DFT results

formula; symmetry; case; theory; remark; isotropic ²³Na HFCC [MHz]; ²³Na dipolar hyperfine coupling T (A∥ = a_iso + 2T) [MHz]
alpha-quartz SiO2; P3221; Hf on Si's site next to interstitial Na, charge 0, spin 1/2, about C1 symmetry, nucleus: Na with 6 O at 2.12 to 2.47 Å, part of the defect, 3.2 Å from the atom with the most spin; HSE06; "this charge is never the stable one; the isotropic part lacks core polarization"; 16.6; 0.54
MgO; Fm-3m; B–Na complex (BMg–NaMg), charge -1, spin 1/2, about Cs symmetry, nucleus: Na with 6 O at 2.17 to 2.23 Å and 1 B at 2.56 Å, part of the defect, 2.56 Å from the atom with the most spin; PBEsol on HSE06 geometries; the isotropic part lacks core polarization; 16.5; 0.45